Computed values

We ran r²SCAN + Landauer transport on the Sc impurity in the coherent twin boundary (Σ3 [1-10](111) symmetric tilt) of FCC Cu (substitutional solute on the Cu site, 3.01 atoms nm⁻²) (remark: this method missed its lab check on pure metals' clean boundaries; the solute hardly binds there; the solute's site lies off the boundary plane; may not be converged) and found that its ΔRA relative to the clean boundary is 0.254 fΩ m², its resistance-area product is 0.279 fΩ m², its ⟨R⟩, average electron reflection probability is 23.7 % and its Landauer conductance per unit cross-sectional area is 0.8501 ×10¹⁵ S/m².

When Mg at the Σ5 (001) twist grain boundary in fcc Rh (substituting for Rh, 1.38 solute atoms per nm²) is calculated with LAK + Landauer transport (remark: the same calculation in r2SCAN missed its lab check on pure metals' clean boundaries; may not be converged), the ΔRA relative to the clean boundary is 0.060 fΩ m², the resistance-area product is 0.435 fΩ m², the ⟨R⟩, average electron reflection probability is 51.1 % and the Landauer conductance per unit cross-sectional area is 1.174 ×10¹⁵ S/m².